Simulation summary

With DFT (PBEsol), we obtain for Ag1 Au3 Sn1 (010) in C2/c (14.8 Å thick film) an E$_{vac}$ − E$_{F}$ of 4.96 eV. With SOGGA, we obtain for Hf3Co2Si3 in Cmcm an E$_{form}$ of -0.97 eV/atom.